Simulation summary

antipolar orthorhombic (Pbca) HfO2 co-doped with 6.25 cat.% Y and 6.25 cat.% Nb, epitaxially strained to the (001) plane of the polar phase at -2% biaxial strain, in its own lowest-energy orientation, single Hf28Y2Nb2O64 SQS by r²SCAN+rVV10 -> mean atomic charge of Y from Bader analysis 2.25 e, mean atomic charge of Hf from Bader analysis 2.73 e, mean atomic charge of Nb from Bader analysis 2.88 e, mean atomic charge of O from Bader analysis -1.35 e
antipolar orthorhombic (Pbca) Hf0.5Zr0.5O2 with Y on 6.25% of the cation sites and Ta on 6.25% of the cation sites, clamped to the polar phase's (001) plane at 0% biaxial strain, in its own lowest orientation, one quasi-random Hf14Zr14Y2Ta2O64 cell by r²SCAN+rVV10 -> mean atomic charge of Y from Bader analysis 2.25 e, mean atomic charge of Hf from Bader analysis 2.73 e, mean atomic charge of Zr from Bader analysis 2.69 e, mean atomic charge of Ta from Bader analysis 3.04 e, mean atomic charge of O from Bader analysis -1.35 e